Computed values

Formula, Symmetry, Case, Theory, Remark, Result
clean Cu(111), -, "inhibitor layer of benzoic acid (bound by PhCOOH → C7H5O2* + ½ H2), 1.48 nm² supercell, coverage of 0.7 molecules/nm²", r2SCAN+rVV10, -, work function Φ 4.50 eV
gaseous BiCl2(NMe2), -, -, PBE0-D3(BJ), -, "shortest Bi-Cl distance, centre to ligand 2.433 Å; longest Bi-Cl bond length, centre to ligand 2.468 Å; distance from the central Bi to the ligand N atom 2.101 Å; intrinsic atomic orbital charge on the central Bi 1.14 e; QTAIM charge on the central Bi 1.53 e"
reaction Ti(CH3)2Cp2* + H* → Ti(CH3)2(Cp)* + CpH* on Si-terminated C54-TiSi2(111), -, -, optB88-vdW//rev-vdW-DF2, this method puts whole depositions too far uphill, energy of reaction with all species adsorbed separately 0.16 eV
pair of neutral Y and Xe atoms in vacuum, -, lowest electronic state identified, scalar-relativistic r2SCAN, -, energy separation of the two lowest-lying electronic configurations found at an internuclear distance of 0.4 Å 0.94 eV; energy separation of the two lowest-lying electronic configurations found at an internuclear distance of 0.5 Å 0.68 eV; energy separation of the two lowest-lying electronic configurations found at an internuclear distance of 1 Å 0.91 eV; energy separation of the two lowest-lying electronic configurations found at an internuclear distance of 1.1 Å 0.73 eV; energy separation of the two lowest-lying electronic configurations found at an internuclear distance of 1.2 Å 0.20 eV; energy separation of the two lowest-lying electronic configurations found at an internuclear distance of 1.3 Å 0.24 eV
gas-phase reaction MoOCl4 + Si(OCH3)(OSiH3)3 → MoO(CH3O)Cl3 + SiCl(OSiH3)3, -, second reactant: a molecular model of a methoxy group; surface modeled: silica, ωB97M-V//ωB97X-D3(BJ), not checked against measurements, molar reaction enthalpy Δ_rH at T = 298 K -22.8 kJ mol⁻¹; free enthalpy of reaction Δ_rG at 100 °C and 1 bar -26.2 kJ mol⁻¹; free enthalpy of reaction Δ_rG at 200 °C and 1 bar -27.2 kJ mol⁻¹; free enthalpy of reaction Δ_rG at 300 °C and 1 bar -28.1 kJ mol⁻¹; free enthalpy of reaction Δ_rG at 400 °C and 1 bar -29.1 kJ mol⁻¹
quartz (SiO2), #154, "O–Sn defect pair (O_i–Sn_Si), spin-1 center in the +2 charge state, symmetry close to C1", r2SCAN on HSE06 geometries, -, summed spin population Σρ(O) 1.98 electrons; summed spin population Σρ(Si) 0.02 electrons; summed spin population Σρ(Sn) 0.00 electrons
fluorinated hexagonal wurtzite (P6_3mc) ZnO(10-10) with 11.9 F/nm², -, "reaction Zn(CH3)* + F* → Zn vacancy + ZnF(CH3)(g) at a top Zn atom (originally bonded to 4 F and 1 O), lateral cell area of 1.34 nm²", HSE06-D3(BJ)//r2SCAN+rVV10, "not checked against measurements; the surface is metastable, as it has a lower form", desorption energy (E_des) of the etch product 1.71 eV
non-crystalline Si3N4 with 4.3 surface NH2 and 4.3 surface NH per square nanometer, -, "reaction Hhfac → C5HO2F6* + H* (Hhfac = hexafluoroacetylacetone (enol)), 1.16 nm² supercell, gas pressure 10 Pa", transition-state theory on rev-vdW-DF2//r2SCAN+rVV10, "this method missed its lab check on sticking probabilities; its edge-sharing tetrahedra may be unusually reactive; no saddle was found; one patch of a glass that a learned potential made; the product can fall back, so it assumes a further step that takes 1 s; the slab has a lower form", "log10 of the net rate per site in s⁻¹ at 150 °C, ignoring competing reactions 0.1; log10 of the net rate per site in s⁻¹ at 250 °C, ignoring competing reactions -2.6; log10 of the net rate per site in s⁻¹ at 350 °C, ignoring competing reactions -4.4; log10 of the net rate per site in s⁻¹ at 450 °C, ignoring competing reactions -5.7"
"initially bare Si(100), with buckled dimers (p(2×2)), then modified (added F: 10.2 per nm²)", -, "recoil ejection of SiF2 from the surface, kick along the outward normal to the group SiF2 as a whole, which has 2 Si-Si bonds to the surface and whose Si lies 1.49 Å below the highest atom, 1.18 nm² cell at 0 K", r2SCAN+rVV10 on r2SCAN geometries, the same calculation in r2SCAN missed its lab check on differences between elements' cohesive energies, neutral SiF2 removal energy at frozen geometry 3.70 eV
CuBi, #51, "r²SCAN meta-GGA geometry, axes labelled c, a, b from longest to shortest", HSE06 + Boltzmann transport with a constant mean free path, "not checked against measurements; without dispersion, so weakly bound layers or chains may lie too far apart", "relative resistivity change in a transverse magnetic field (orbital effect, averaged over three axes, B times mean free path of 100 T nm) 4.1 %; relative resistivity change in a transverse magnetic field (orbital effect, averaged over three axes, B times mean free path of 1000 T nm) 71 %; orbital LMR at B × MFP = 100 T nm (mean of three axes) 1.9 %; orbital LMR at B × MFP = 1000 T nm (mean of three axes) 23 %"
cyclo[CH2CH2CH2CHCH]* on Al/Co-terminated CoAl(110), -, -, rev-vdW-DF2, -, smallest bond length between C of the adsorbate and Co of the surface 2.03 Å; smallest bond length between C of the adsorbate and Al of the surface 2.41 Å; smallest bond length between H of the adsorbate and Co of the surface 1.71 Å; carbon–hydrogen bond length in the adsorbate 1.18 Å; maximum C–C bond distance in the adsorbate 1.55 Å
non-crystalline InGaZnO4, -, "O atom (bonded to 1 In and 3 Zn at 1.97 to 2.13 Å), non-defective cell, melt-quench realization 5", r2SCAN, such values missed their lab check; a learned potential made the glass, ¹⁷O quadrupole coupling C_Q (eQV_zz/h) 0.94 MHz; asymmetry η_Q of the quadrupole coupling tensor 0.65
reaction 1/2 [NiCl2]2(g) + 2 SiH2I2(g) → NiSi(s) + SiCl2(g) + 2 H2(g) + 2 I2(g), -, -, optB88-vdW//rev-vdW-DF2, "this method missed its lab check, putting depositions too far uphill", "reaction energy from total electronic energies 0.61 eV; free energy change of the reaction at 200 °C, 1 bar of each gas -0.71 eV; free energy change of the reaction at 300 °C, 1 bar of each gas -0.95 eV; free energy change of the reaction at 400 °C, 1 bar of each gas -1.20 eV"
gas-phase ion-pair formation e⁻ + MoCp2(OH)2 → MoCp(OH)2⁺ + Cp⁻ + e⁻, -, -, PBE0-D3(BJ)//ωB97X-D3(BJ), not checked against measurements; a ground state's spin is unsure, 0 K thermochemical limit for the reaction 6.91 eV
clean W(100), -, "one impact of a neutral 15 eV He atom, 0° off-normal, 0 K slab, initial line of flight 0.93 Å from W in the top layer and 1.44 Å from W at z = 1.5 Å, depth z positive into the slab from the outermost host atom", r2SCAN molecular dynamics, "one trajectory, not a mean", depth of the projectile at t = 16.4 fs -0.15 Å; depth of the projectile at t = 19.4 fs 0.03 Å; depth of the projectile at t = 32.8 fs 0.45 Å; depth of the projectile at t = 40.3 fs -0.02 Å; depth of the projectile at t = 49.6 fs -1.32 Å; depth of the projectile at t = 60.2 fs -3.29 Å
an isolated pair of neutral Be atoms, -, "lowest electronic state found, spin-unrestricted", scalar-relativistic r2SCAN, -, excess of α over β electrons at an interatomic distance of 0.25 Å 2; excess of α over β electrons at an interatomic distance of 0.3 Å 2; excess of α over β electrons at an interatomic distance of 0.35 Å 2; excess of α over β electrons at an interatomic distance of 0.4 Å 2; excess of α over β electrons at an interatomic distance of 0.45 Å 2; excess of α over β electrons at an interatomic distance of 0.5 Å 2
MoSi2, I4/mmm, "free-standing 1.13 nm thick (110) film, 5 atomic layers, with 5.6 H atoms/nm² adsorbed in an ordered layer on the top face, 300 K, current along [1-10]", r2SCAN, not checked against measurements, ballistic electrical conductance per unit width with a rigid -0.2 eV shift of the Fermi level 5.83 G₀/nm; ballistic electrical conductance per unit width with a rigid -0.1 eV shift of the Fermi level 4.82 G₀/nm; ballistic electrical conductance per unit width with a rigid +0.1 eV shift of the Fermi level 5.39 G₀/nm; ballistic electrical conductance per unit width with a rigid +0.2 eV shift of the Fermi level 6.37 G₀/nm
the gas-phase dissociative ionization e⁻ + Nb(NMe2)2 → Nb(NMe2)⁺ + NMe2 + 2 e⁻, -, -, ωB97M-V//ωB97X-D3(BJ), not checked against measurements, 0 K thermochemical limit for the reaction 9.48 eV
the gas-phase dissociative electron attachment e⁻ + RuI2(CO) → RuI2⁻ + CO, -, -, r2SCAN-D4//ωB97X-D3(BJ), not checked against measurements, 0 K thermochemical limit for the reaction -0.77 eV
"aminated monoclinic HfO2(001), with 3.8 bridging NH2 and 3.8 bridging OH per nm²", -, "C atom (bonded to H and 2 C; one of 5 alike) of intact adsorbed aniline, coverage 0.95 per nm²", r2SCAN on r2SCAN+rVV10 geometries, "the surface is metastable, as it has a lower form", "net Bader charge of the carbon atom in the ground state -0.06 e; net Bader charge of the core-ionized carbon atom, core-hole charge included -1.26 e; ΔN_Bader of the adsorbate (core-hole state minus ground state, overestimates charge transfer) 0.10; peak-to-peak variation of the initial-state carbon 1s shift among like atoms 0.15 eV"
gaseous GeMe2(Me-amd), -, "name: (N,N'-dimethylacetamidinato)dimethylgermanium", ωB97M-V//ωB97X-D3(BJ), not checked against measurements, adiabatic electron affinity E_ea 1.73 eV
ZrSiO4, I41/amd, H on O's site, DD-RSH-CAM, the carriers may be the host's own; this method missed its lab check, (0/+1) donor level above the valence band 6.45 eV; (0/+1) donor level below the conduction band 1.53 eV
amorphous In-Ga-Zn-O (In:Ga:Zn = 10:1:1), -, "O atom (bonded to 3 In and 1 Ga; 3.31 Å from the defect) at interstitial H (charge +1; as a hydroxyl; nearest metals In at 2.6 Å, In at 2.7 Å, In at 2.7 Å, Ga at 2.9 Å and In at 3.0 Å)", r2SCAN, "such values missed their lab check; a learned potential made the glass; the sign means little, as η is near 1", ¹⁷O quadrupole coupling C_Q (eQV_zz/h) 2.28 MHz; asymmetry η_Q of the quadrupole coupling tensor 0.92
am-Ta50N32O18, -, "spin-restricted, neighbours counted up to 0.45 Å beyond the summed covalent radii", r2SCAN, a learned potential made the glass, average first-shell coordination of N by Ta 4.98; average first-shell coordination of O by Ta 3.62; average first-shell coordination of Ta by N 3.20; average first-shell coordination of Ta by O 1.29; N_Ta-Ta (mean coordination number) 10.62